Within PBEsol, SbNO in Cc (+1% biaxial strain in the (001) plane, other dimensions held) (remark: without LO-TO splitting) is found to have a top optical phonon of 844 cm⁻¹. As$_{8}$Ga$_{9}$N in P31m (+2.4% (10$\bar{1}$0) biaxial strain) was studied in PBEsol (remark: doubtful: differences from other cells or methods may come from unequal k-meshes, smearings or other settings; without LO-TO splitting), where its top optical phonon equals 448 cm⁻¹. Ag$_{2}$Te in P6$_{3}$/mmc was studied in r2SCAN (remark: without LO-TO splitting), where its top optical phonon equals 107 cm⁻¹. AgK$_{2}$O$_{4}$Sb in I$\bar{4}$ was studied in r2SCAN+D3(BJ) (remark: without LO-TO splitting), where its top optical phonon equals 703 cm⁻¹. Within PET-OMat-S (machine-learned potential), PtRu$_{2}$Ti in P4/mmm (remark: without LO-TO splitting) is found to have a top optical phonon of 214 cm⁻¹. Within LDA, FSSr in C2/m (remark: without LO-TO splitting) is found to have a top optical phonon of 512 cm⁻¹. Within r2SCAN, AlGaO$_{2}$S$_{2}$Zn in C2 (+1% (001) biaxial strain) (remark: without LO-TO splitting) is found to have a top optical phonon of 695 cm⁻¹. M-type LuO$_{4}$Ta ([001] axis strained uniaxially by -1%) was studied in PBEsol (remark: without LO-TO splitting), where its top optical phonon equals 813 cm⁻¹. InAlGa2TeSe3 in Cm (+0.8% biaxial strain in the (100) plane) was studied in r2SCAN+D3(BJ) (remark: without LO-TO splitting), where its top optical phonon equals 375 cm⁻¹. Na2HfWO6 in R-3 was studied in r2SCAN (remark: without LO-TO splitting), where its top optical phonon equals 939 cm⁻¹. Within PBEsol, AlB$_{2}$P$_{4}$Sb in Pm (lattice parameters set to GaAlB$_{2}$P$_{4}$ values) (remark: without LO-TO splitting) is found to have a top optical phonon of 713 cm⁻¹. Ba$_{2}$O$_{6}$RuSr in I4/m was studied in r2SCAN (remark: not the ground state; without LO-TO splitting), where its top optical phonon equals 737 cm⁻¹.